Simulation summary

Within r2SCAN shifted to the HSE06 gap, Sr<sub>2</sub>VO<sub>4</sub>Cl in Pbcm is found to have a photon energy at which the direct absorption coefficient reaches 1 μm⁻¹ of 5.37 eV, a calculated absorption threshold measured from the band-gap energy of 0.07 eV, a photon energy at which the direct absorption coefficient reaches 10 μm⁻¹ of 5.59 eV, an optical absorption coefficient for vertical transitions at a wavelength of 589 nm of 0.00 per μm and an ideal solar cell efficiency η (thickness L = 0.5 μm, direct absorption) of 0.0 %.
Sc<sub>3</sub>CuAg<sub>2</sub> in P4/mmm was studied in r2SCAN meta-GGA, where its average volume per atom equals 19 Å3/atom.
CaRh<sub>2</sub>GeSi in I4mm was studied in r2SCAN meta-GGA, where its NN Rh–Si separation equals 2.36 angstrom, its NN Rh–Ge separation equals 2.46 angstrom and its NN Ca–Ge separation equals 3.16 angstrom.
Within r2SCAN meta-GGA, YCrSe<sub>3</sub> in Pnma is found to have an electron effective mass of 1.10 m₀.
Within r2SCAN meta-GGA, Ca<sub>3</sub>Al<sub>2</sub>Ge<sub>2</sub> in C2/m is found to have a wavelength of the dip in reflectivity of 570 nm and a reflectance R(λ<sub>dip</sub>) of 42 %.
K<sub>2</sub>SbF<sub>6</sub> in P4<sub>2</sub>/mnm was studied in r2SCAN meta-GGA, where its average partial charge on potassium by Bader partitioning equals 0.91 e, its average partial charge on antimony by Bader partitioning equals 2.79 e and its average partial charge on fluorine by Bader partitioning equals -0.77 e.
Within HSE06 hybrid DFT, NiICl<sub>4</sub> in C2/c is found to have a calculated band gap of 0.0 eV.
Sr2IrAuAl4 in Amm2 was studied in r2SCAN meta-GGA, where its ε<sub>1</sub> at 633 nm equals -5.1 and its imaginary part of the dielectric constant at a wavelength of 633 nm equals 11.
Within r2SCAN meta-GGA, CaPd<sub>2</sub>Ge<sub>2</sub> in I4/mmm is found to have an unscreened free-carrier plasma energy ħω_p of 5.48 eV, a minimum principal-axis bare plasma energy ħω_p,min of 5.29 eV, a first (lowest) plasmon energy of 14.46 eV, a −ε<sub>1</sub>/ε<sub>2</sub> at 633 nm of 0.53, an α<sub>s</sub> (opaque sample) of 38 % and a T<sub>lum</sub> (film thickness 10 nm) of 47 %.
Ge5As2Te8 in C2/m was studied in r2SCAN+rVV10, where its Ge 4s orbital occupancy per atom equals 1.8, its band center ε_4s − E<sub>F</sub> of occupied Ge states equals -7.61 eV, its Ge 4p orbital occupancy per atom equals 2.3, its band center ε_4p − E<sub>F</sub> of occupied Ge states equals -4.03 eV, its As 4s orbital occupancy per atom equals 1.9 and its band center ε_4s − E<sub>F</sub> of occupied As states equals -10.88 eV.
Sc10RuPd3 in P63/mmc was studied in r2SCAN meta-GGA, where its modulus of the palladium nuclear quadrupole coupling e²Qq/h equals 110 MHz and its highest-frequency Pd NQR line equals 30.5 MHz.
Y<sub>3</sub>Cu<sub>2</sub> in P4/mbm was studied in r2SCAN meta-GGA, where its Drude plasma frequency equals 2.78 eV, its RMS Fermi velocity equals 2.69 ×10⁵ m/s, its interconnect figure of merit ρλ equals 18.4 ×10⁻¹⁶ Ω m², its ħω_p,min equals 2.71 eV, its ω<sub>p</sub>,max equals 2.93 eV and its ρ × λ (best axis) equals 17.1 ×10⁻¹⁶ Ω m².